First-principles data

| compound | symmetry | theory | calculated band-gap energy [eV] |
|---|---|---|---|
| LaNi4Cd | F-43m | r2SCAN | 0.00 |
| MoPo2O7 | Pmn21 | HSE06 | 4.26 |
| LaIn5(BO3)6 | #147 | HSE06 | 4.72 |
| Na2GaTeO4F3 | #74 | HSE06 | 3.42 |